DFT results

Q: What does HSE06 with 35% exact exchange give for Cd1 In4 S1 Sb4 (R3m) (share: 35)?
A: The Eg (HSE06, α = 35%) is 0.57 eV.